DFT results

Crystal	System	Theory	DD-RSH-CAM depth of the anion-vacancy donor level below the CBM [eV]	Defect acceptor ionization energy EA − EV from DD-RSH-CAM [eV]	DD-RSH-CAM depth of the defect's deepest level from the nearer band edge [eV]
β-triberyllium dinitride	Vac_N center	the study of a defect in DD-RSH-CAM (on r2SCAN's structures)	0.74	4.74	1.80